{"compound": "ε-FeSi", "space_group": "P2_13, no. 198", "system": "under biaxial strain of +1% in the (111) plane", "method": "DFT (PBE)", "remark": "doubtful: the gap is so narrow that the bands may be crossed or inverted", "calculated E_gap [eV]": 0.14, "measured": "unstrained FeSi (ε, B20, P213): band gap = 0.06 eV"}